{"compound": "4H-SiC", "space_group": "P63mc", "system": "Mg on Si's site next to P on C's site, 4H polytype, charge +2, spin 3/2, on the quasi-cubic site of C and the quasi-cubic site of Si, about C3v symmetry", "method": "HSE06", "N↑ − N↓ summed over all C atoms [electrons]": 2.47, "N↑ − N↓ summed over all Mg atoms [electrons]": 0.15, "N↑ − N↓ summed over all P atoms [electrons]": 0.21, "N↑ − N↓ summed over all Si atoms [electrons]": 0.16}